First-principles data

[HSE] Al7ScN8 in Cm, No. 8, interstitial titanium (Ti_i), atomically ordered alloy: dNN(Ti–N) at q = +4 = 1.83 angstrom, dNN(Ti–N) at q = +3 = 1.90 angstrom, dNN(Ti–N) at q = +2 = 2.09 angstrom, dNN(Ti–N) at q = +1 = 2.20 angstrom, dNN(Ti–N) at q = 0 = 2.17 angstrom, dNN(Ti–N) at q = -3 = 1.99 angstrom